With PBEsol, we obtain for wurtzite-structure Al0.83Sc0.17N with 16.7% of its cation sites occupied by Ga (zero pressure, single Al32Sc8Ga8N48 SQS realization, uniform (no nucleation or domain walls) switching through the layered hexagonal structure) (remark: not checked against measurements) an energy barrier for polarization reversal of 168.5 meV per formula unit and an energy offset of the reversed-polarization state from the starting state, without dopant migration of 2.0 meV per formula unit.
Calculations on the gas-phase dissociative electron attachment e⁻ + SiPh(OMe)2 → Si(OMe)2 + Ph⁻ with r2SCAN-D4//ωB97X-D3(BJ) (remark: not checked against measurements) yield a thermochemical reaction threshold ΔE(0 K) of 1.35 eV.